With ωB97M-V//ωB97X-D3(BJ), we obtain for gaseous Sc(NH2)(OEt)2 (name: amidodiethoxoscandium) a weight of Sc-centered 4s orbitals in the relaxed anion's excess-electron orbital of 38 %, a weight of Sc-centered 3d orbitals in the relaxed anion's excess-electron orbital of 28 %, a fraction of the relaxed anion's excess-electron orbital outside the occupied free-atom shells of 31 % and a root-mean-square radius of the excess electron's orbital at the optimized anion geometry of 2.8 Å.